RPBE//r2SCAN+rVV10 run on amorphous SiO2 with 4.1 OH per nm², etch step (*O)2SiF2 + CF4(g) → (*O)SiF3 + *OCF3 (CF4 breaking the Si-O back bond; once the site has reacted with 1 HF), at the Si that starts bonded to F at 1.57, F at 1.58, O at 1.60 and O at 1.61 Å, whose 1.61 Å bond breaks, 1.45 nm² cell (remark: r2SCAN+rVV10 missed its lab check on barriers; one patch of a glass that a learned potential made; one site of one small amorphous model; the surface is metastable, as it has a lower form) finished: forward barrier from the adsorbed state = 2.99 eV, ΔE_TS vs. isolated reactants = 3.45 eV, backward activation energy E_a,b = 3.42 eV, overall activation energy (maximum energy increase from any state to any subsequent state) = 3.45 eV